Calculated properties

AgCuCdSiS₄ (I4̄)
functional: mBJ
remark: doubtful
directional harmonic mean hole mass ⟨1/m_h*⟩⁻¹: 0.973 m₀

Pb₂Cd₂SSe₃ (R3m)
functional: SevenNet-l3i5 (machine-learned potential)
volume per atom: 26.0 Å^3/atom

rutile VO2 (P42/mnm), +2% uniaxial strain along [110]
functional: DFT (r2SCAN)
remark: doubtful
lowest optical phonon frequency at Γ (imaginary shown as negative): -274.8 cm⁻¹

BaTiP2S8 (P-3), +4.5% biaxial strain in the (0001) plane
functional: WC
theoretical energy band gap: 0.77 eV

La₂NiCu₃ (Pmm2)
functional: DFT-LDA
volume per atom: 18.7 Å^3/atom

RbAuH₂I₄ (I222)
functional: DFT (r2SCAN)
heat of formation: -0.52 eV atom⁻¹

ordered InP₀.₈Sb₀.₂ (I4̄m2)
functional: AM05
remark: doubtful: the gap is so narrow that the bands may be crossed or inverted
theoretical minimum direct band gap: 0.058 eV

Ca₂FeO₃ (P3̄m1)
functional: hybrid DFT (HSE06)
net magnetic moment μ: 0.67 μ_B/atom